{"compound": "NiSe6F2", "space_group": "C2/m", "method": "hybrid DFT (HSE06)", "calculated VBM–CBM gap [eV]": 1.85}
{"compound": "AlSb", "space_group": "P42/mnm", "observed": "AlSb (F-43m): band gap = 1.63 eV (300 K, bulk)", "method": "hybrid DFT (HSE06)", "calculated VBM–CBM gap [eV]": 1.34}